Calculated properties

Si2GeN4 in P21/m, +3.6% shear strain between [100] and [010] by PBE => reciprocal of the direction-averaged inverse hole effective mass 1.143 m_0, strain energy Es 3.716 meV atom⁻¹, shear stress 2.920 GPa
GaAl4P5 in Imm2 by PBE+D3(BJ) => reciprocal of the direction-averaged inverse hole effective mass 0.323 m_0
AlGa2N3 in Imm2 by PBEsol+D3 => reciprocal of the direction-averaged inverse hole effective mass 0.467 m_0
F6RbSnTl in P3m1 by PBE (remark: doubtful) => reciprocal of the direction-averaged inverse hole effective mass 2.008 m_0
Ga3InO6 in Cm by rSCAN => reciprocal of the direction-averaged inverse hole effective mass 3.192 m_0
alpha-OPb in P4/nmm by r2SCAN+D3(BJ) => reciprocal of the direction-averaged inverse hole effective mass 2.812 m_0
MgO2Zn in R3m, biaxially strained by +2.4% in the (0001) plane, cell otherwise fixed by r²SCAN (remark: doubtful) => reciprocal of the direction-averaged inverse hole effective mass 0.781 m_0
BiGaO3 in R-3 by PBEsol (remark: doubtful) => reciprocal of the direction-averaged inverse hole effective mass 1.293 m_0
Ge3O8Pb5 in Imm2 by vdW-DF-C09 => reciprocal of the direction-averaged inverse hole effective mass 3.354 m_0
Ba2NbO6Sc in Pmm2, +1.2% (010) biaxial strain by rev-vdW-DF2 => reciprocal of the direction-averaged inverse hole effective mass 1.754 m_0
Al2GaInN4 in Pm, -1% (001) biaxial strain by PBE => reciprocal of the direction-averaged inverse hole effective mass 0.563 m_0, strain energy Es 2.577 meV atom⁻¹, direction-averaged in-plane stress σip (positive for tension) -3.313 GPa
Mg4Al6O12S in I-43m, on the lattice of Cd4Al6O12S by PW91 (remark: doubtful) => reciprocal of the direction-averaged inverse hole effective mass 8.001 m_0
Ga5PAs4 in R3m by r2SCAN+D3(BJ) => reciprocal of the direction-averaged inverse hole effective mass 0.149 m_0
CuInP4Sn2 in I-4 by SCAN => reciprocal of the direction-averaged inverse hole effective mass 0.106 m_0
Al2BiO6Sc in R3, +1% (0001) biaxial strain by r²SCAN => reciprocal of the direction-averaged inverse hole effective mass 1.611 m_0, strain energy Es 2.810 meV atom⁻¹, direction-averaged in-plane stress σip (positive for tension) 4.609 GPa
Cs2N2TeZn3 in P6/mmm by PBE+D3(BJ) => reciprocal of the direction-averaged inverse hole effective mass 0.490 m_0
Al2O5Zn2 in P63/mmc by PBEsol => reciprocal of the direction-averaged inverse hole effective mass 1.129 m_0
BaPbZr2O6 in Pmm2, +3% biaxial strain in the (100) plane, other dimensions held by PBE (remark: doubtful) => reciprocal of the direction-averaged inverse hole effective mass 1.855 m_0
Hf3O8Zr in P-4m2 by WC (remark: doubtful) => reciprocal of the direction-averaged inverse hole effective mass 1.178 m_0
Sr2TiSnO6 in I4/m, +2% uniaxial strain along [001] by PBE (remark: doubtful) => reciprocal of the direction-averaged inverse hole effective mass 1.880 m_0
GeO6Si2 in C2, +0.8% (001) biaxial strain by rev-vdW-DF2 (remark: doubtful) => reciprocal of the direction-averaged inverse hole effective mass 3.271 m_0
Hf3N8Sn3 in R-3m, -2% (11-20) biaxial strain by PBEsol (remark: doubtful: the gap is so narrow that the bands may be inverted) => reciprocal of the direction-averaged inverse hole effective mass 0.335 m_0
HfS8Zr3 in P-4m2 by PBEsol (remark: doubtful) => reciprocal of the direction-averaged inverse hole effective mass 0.345 m_0
MgO6Si2Zn in R3 by PBE+D3(BJ) (remark: doubtful) => reciprocal of the direction-averaged inverse hole effective mass 2.304 m_0
STe3Zn4 in P-43m, -0.8% (001) biaxial strain by PBE+D3(BJ) => reciprocal of the direction-averaged inverse hole effective mass 0.210 m_0, strain energy Es 0.555 meV atom⁻¹, direction-averaged in-plane stress σip (positive for tension) -0.580 GPa
YSeH in P-6m2, +1.5% biaxial strain in the (0001) plane by mBJ+SOC => reciprocal of the direction-averaged inverse hole effective mass 0.298 m_0
SnGeSi2O8 in C2 by PBE => reciprocal of the direction-averaged inverse hole effective mass 3.508 m_0
beta-N4Si3 in P63/m, at p = 3 GPa by PBE => reciprocal of the direction-averaged inverse hole effective mass 1.040 m_0
TaSbO5 in I4mm by PBE (remark: doubtful) => reciprocal of the direction-averaged inverse hole effective mass 1.493 m_0
AlO4P in I-4, -1.5% (001) biaxial strain by LDA (remark: doubtful) => reciprocal of the direction-averaged inverse hole effective mass 9.013 m_0
BaO6PbSn2 in P4/mmm by mBJ (remark: doubtful) => reciprocal of the direction-averaged inverse hole effective mass 1.605 m_0
In2PAs in Ima2 by r²SCAN => reciprocal of the direction-averaged inverse hole effective mass 0.098 m_0, total-energy difference E − E(ordered R3m) -0.628 meV atom⁻¹